First-principles data

| Formula | Symmetry | Case | Method | Remark | Result |
|---|---|---|---|---|---|
| CuTa | R-3m, #166 | (10-10) face, 4.8 Å thick film | PBEsol | - | density of states N(E) averaged over approximately EF ± 0.2 eV 0.871 states/eV per atom |
| BaSi2 | I41/amd, #141 | (110) face, 5.0 Å thick film | PBE | - | density of states N(E) averaged over approximately EF ± 0.2 eV 0.339 states/eV per atom |
| InPt2As | Pmn21, #31 | (100) face, 3.7 Å thick film | PBE | - | density of states N(E) averaged over approximately EF ± 0.2 eV 0.633 states/eV per atom |
| WTaSi4 | Cmmm | - | LDA | - | density of states N(E) averaged over approximately EF ± 0.2 eV 0.240 states/eV per atom |
| α-VSr2O4 | I4/mmm, #139 | (001) face, 6.3 Å thick film | r2SCAN | - | density of states N(E) averaged over approximately EF ± 0.2 eV 0.372 states/eV per atom; near-EF spin polarization 96.63 %; maximum atom-resolved spin moment 0.972 μB |
| ReNbSi | P-62m, #189 | - | PBEsol | - | density of states N(E) averaged over approximately EF ± 0.2 eV 0.707 states/eV per atom |
| NbW | P21/m | (001) surface, 21.2 Å film | PBE | - | density of states N(E) averaged over approximately EF ± 0.2 eV 0.769 states/eV per atom |
| NiCoGeSi3 | R3m, #160 | (11-20) face, 3.9 Å thick film | LDA | - | density of states N(E) averaged over approximately EF ± 0.2 eV 0.532 states/eV per atom |
| Ta2HfC3 | I4/mmm, #139 | (001) face, 13.5 Å thick film | PBEsol | - | density of states N(E) averaged over approximately EF ± 0.2 eV 0.326 states/eV per atom |
| D0a Ni3Mo | - | (100) face, 6.2 Å thick film | PW91 | - | density of states N(E) averaged over approximately EF ± 0.2 eV 0.964 states/eV per atom |
| TiTaC2 | P4/mmm, #123 | (110) face, 4.4 Å thick film | r2SCAN | - | density of states N(E) averaged over approximately EF ± 0.2 eV 0.326 states/eV per atom |
| Al2NiRh | P4/mmm, #123 | (110) face, 4.2 Å thick film | PBEsol | - | density of states N(E) averaged over approximately EF ± 0.2 eV 0.568 states/eV per atom |
| Ti2SiGe | C2/m, #12 | - | SCAN | - | density of states N(E) averaged over approximately EF ± 0.2 eV 0.472 states/eV per atom |
| Li3Ga2 | R-3m | (0001) surface, 13.8 Å film | r²SCAN+D3(BJ) | doubtful | density of states N(E) averaged over approximately EF ± 0.2 eV 0.351 states/eV per atom |
| CrWSi4 | C2/m, #12 | (100) face, 15.3 Å thick film | r2SCAN | doubtful | density of states N(E) averaged over approximately EF ± 0.2 eV 0.304 states/eV per atom |
| Al2NiRu | - | (110) surface slab, ca. 10 Å thick, outermost aluminum exchanged for silicon | PBE | - | density of states N(E) averaged over approximately EF ± 0.2 eV 0.294 states/eV per atom |